First-principles data

[r²SCAN molecular dynamics] initially clean Mo(110) surface with S at a coverage of 10.7 × 10¹⁴ cm⁻², recoil ejection of S from the surface, outermost surface S, 3-fold coordinated to Mo, one run after a 5.605 eV kick straight out along the normal, lateral cell area 0.84 nm², 0 K: outward normal displacement of S at t = 9.38 fs = 0.52 Å, outward normal displacement of S at t = 21.23 fs = 1.05 Å, outward normal displacement of S at t = 37.96 fs = 1.57 Å, outward normal displacement of S at t = 57.39 fs = 2.00 Å, outward normal displacement of S at t = 87.11 fs = 2.51 Å